stannite-type CdCu₂SiTe₄, Se_{Te} defect, on 1 of 16 sublattice sites / DFT-PBEsol / theoretical widest DOS gap near the Fermi level EF: 0.339 eV / theoretical occupied-unoccupied gap: 0.339 eV
Cd₂PbTe₃ [Pmn2₁, #31], neutral Cd_{Te} defect (next to 1 Cd and 3 Pb), 24-atom supercell / hybrid DFT (HSE06) / theoretical widest DOS gap near the Fermi level EF: 0.883 eV / theoretical occupied-unoccupied gap: 0.883 eV
Mn₃Ca₂O₈ [C2/m, #12] / PBEsol+DMFT (remark: not the ground state) / largest persistent d-electron local moment in the paramagnet: 2.948 Bohr magnetons / largest unscreened (instantaneous) d-shell local moment: 3.142 Bohr magnetons
Rh₉La₃P₂ [P3̄m1, #164], neutral Vac_{La} defect (site 2 of 2), 28-atom simulation cell, with respect to the elemental phases / DFT-PBEsol / formation energy: 6.1 eV
Nb4CuSi [P4/mcc], Pt substituting for Cu, 1 in 4 / PET-MAD-S 1.6 (machine-learned potential) / substitutional energy: -1.6 eV
HfS₃ [P2₁/m, #11], Te_{S} defect (site 3 of 3), on 1 of 24 sublattice sites / r²SCAN+D3(BJ) / theoretical widest DOS gap near the Fermi level EF: 1.182 eV / theoretical occupied-unoccupied gap: 1.182 eV; vs experimental value: undoped HfS3 (ZrSe3 type, P21/m): optical gap = 1.95 eV (diffuse reflectance spectroscopy)
Y₆AsSb₅ [C2/m, #12], (010) surface plane, 19.3-Å-thick slab / hybrid DFT (HSE06) / work function φ: 4.2 eV
VPt3S3Se5 [Cm], N substituting for S (site 1 of 3), 16.7% N / rVV10 / a: 12.73 Å / b-axis lattice constant: 3.613 Å / unit-cell edge length c: 12.70 Å / average of the 3 shortest interatomic distances from the doping site: 2.166 Å / volume change per atom: -1.931 %
AgAuZr₄ [P4/mmm, #123], (110) surface plane, 6.9-Å-thick slab / r²SCAN+D3(BJ) / work function φ: 3.8 eV
LaFBrI [R3m, #160], S_{I} defect, on 1 of 7 sublattice sites / optB88-vdW (remark: doubtful: it includes the strain energy of another functional's geometry) / substitutional energy: 2.4 eV
HgBaAsF [P4/nmm, #129], (100) surface plane, 8.9-Å-thick slab / hybrid DFT (HSE06) / EA: 2.5 eV
In2Te3 [C2/m], sheet, 1 layer / MACE-MPA-0+D3(BJ) (machine-learned potential) / energy of cleavage: 0.4 J m-2
SnAu₂Ba₂As [P6̄m2, #187], Ga_{As} defect, on 1 of 4 sublattice sites / hybrid DFT (HSE06) / average DOS within approximately ±0.4 eV of the Fermi level: 0.453 states/eV per atom
InGaSe2 [Pmma] / rVV10 / K0: 29 GPa
Mg4Zn4TeSe7 [Pm] / DFT-PBEsol / formation energy per atom: -0.9 eV/atom
NaCN [Pnma, #62] / DD-r²SCANH / theoretical electronic band gap: 11.5 eV
AlGa₂Ca [Pnma, #62] / DFT-PBEsol (remark: without LO-TO splitting) / highest optical phonon frequency at Γ: 305 cm-1
In₅YLa₄ [P4/mmm, #123], (110) surface plane, 10.8-Å-thick slab / DFT (r2SCAN) / average DOS within approximately ±0.2 eV of the Fermi level: 0.725 states/eV per atom
Ni₇Mo [Fm3̄m, #225], neutral Vac_{Mo} defect, 32-atom supercell / optPBE-vdW / average DOS within approximately ±0.4 eV of the Fermi level: 1.474 states/eV per atom / DOS spin polarization near EF: -25.30 % / M_tot per cell: 8.238 Bohr magnetons / maximum atom-resolved spin moment: 0.649 Bohr magnetons
Mg3CuAl3Ge2 [P-62m] / PBEsol+D3(BJ) / average DOS within approximately ±0.4 eV of the Fermi level: 0.269 states/eV per atom / Hill shear modulus: 50.11 GPa / VRH Young's modulus: 125.0 GPa / elastic stiffness c11: 156.6 GPa / elastic stiffness c12: 55.73 GPa / elastic stiffness c13: 40.43 GPa
Al₂IrHf [Cmcm, #63], (010) surface plane, 14.3-Å-thick slab / rev-vdW-DF2 / work function φ: 3.8 eV
AuCuAgIn4 [P1] / hybrid DFT (HSE06) / average DOS within approximately ±0.4 eV of the Fermi level: 0.327 states/eV per atom
Zr2TiTe6 [C2/m], sheet, 1 layer / rMS-RPBEl (remark: doubtful: it includes the strain energy of another functional's geometry) / formation energy per atom: -0.9 eV/atom
In4SSeTe4 [Cm] / rVV10 / volume: 30 Å³/atom